{"compound": "TiMoWReS8", "space_group": "Pmm2", "method": "GFN1-xTB (tight binding)", "remark": "doubtful: it relaxed to a cell whose proportions differ from the given one's by over 8%", "V/N [Å³/atom]": 17.0}
{"compound": "alpha-LiH2N", "space_group": "I-4", "system": "neutral vacancy on the N sublattice (V_N), 32-atom cell", "method": "PBEsol", "total magnetic moment per cell [μ_B]": 1, "largest local spin magnetic moment μ_spin [μ_B]": 0.030}
{"compound": "Mg4GeSiO8", "space_group": "I-4", "system": "neutral vacancy on the Mg sublattice (V_Mg), 28-atom cell", "method": "PBEsol", "mean outward displacement of first-shell atoms from the defect site [Å]": 0.233, "max. displacement of host atoms [Å]": 0.386}
{"compound": "diamond cubic Si", "space_group": "Fd-3m", "system": "(110) surface, 3.9 Å film, hydrogen-capped", "method": "HSE06@PBE", "electron affinity [eV]": 2.67}
{"compound": "δ′-Ti2N", "space_group": "I41/amd", "system": "neutral Ti interstitial, 30-atom cell, N-rich", "method": "SevenNet-l3i5 (machine-learned potential)", "defect formation enthalpy ΔHf [eV]": 5.55}
{"compound": "θ-alumina", "system": "(100) facet, 5.8 Å film", "method": "optB88-vdW", "VBM depth below vacuum [eV]": 7.28}
{"compound": "RuIrSi2", "space_group": "P4/mmm", "system": "In on the Ir site (In_Ir), 1 in 8", "method": "MACE-MPA-0 (machine-learned potential)", "substitution energy [eV]": 3.66}
{"compound": "Cd3ZnTe2Se2", "space_group": "Cmm2", "method": "PBE0@PBE", "theoretical max. energy gap near EF [eV]": 1.831, "theoretical occupied-unoccupied gap [eV]": 1.831}